Calculated properties

BBB* → B2* + B* on Ru(0001) by rev-vdW-DF2 (remark: this method missed its lab check) -> forward activation barrier from the adsorbed reactant 0.82 eV